crystal; space group; method; ΔE(VB1–VB2) [eV]
triclinic Lu4Hf3O12; P-1; DFT (r2SCAN); 0.00
cubic K2PbUO6; Fm-3m; DFT (r2SCAN); 0.00
triclinic C36H30N4; P-1; r²SCAN+rVV10; 0.46
boralsilite (Al16Si2B6O37); -; DFT (r2SCAN); 0.26
tetragonal Rb2NaAuF6; I4/m; DFT (r2SCAN); 0.38
monoclinic Ba3Ge4P6; P2_1/m; r²SCAN+rVV10; 0.23
cubic CsPbCl3; Pm-3m; r²SCAN+rVV10; 2.24
trigonal Mg3O(OH)4; P-3m1; r²SCAN+rVV10; 0.00
monoclinic PbSn(AsO4)2; C2/m; DFT (r2SCAN); 0.04
SrYCuS3; Cmcm; DFT (r2SCAN); 0.01
C14H14Br4O5; P-1; r²SCAN+rVV10; 0.01
BaNb2O3(PO4)2; R-3c; DFT (r2SCAN); 0.00